Formula	Space group	Method	Result
Co2Si-type Ni2Ge	-	DFT-r2SCAN	calculated band gap 0.00 eV
SnGe2O6	P-31m, no. 162	DFT-r2SCAN	volume per atom 10.1 Å³ per atom